Calculated properties

* adsorbate-free Si(100) with buckled Si-Si dimers in a p(2×2) arrangement, surface Si atom (bonded to 4 Si, and to Si of the adsorbate; 1.7 Å below the adsorbate-free surface's top heavy atom) beside reacted SiCl2 (split into ClSi (on Si) and Cl (on Si)), coverage 0.85 per nm²: HSE06 ΔSCF on r2SCAN+rVV10 geometries (remark: its lab check passed, but had no case like this; other products may be lower) core-level Si 2p3/2 binding energy (from the vacuum level of the adsorbate-free surface, calibrated to one measured line) 104.42 eV, core-level Si 2p3/2 binding-energy shift (relative to the substrate's own line) 0.13 eV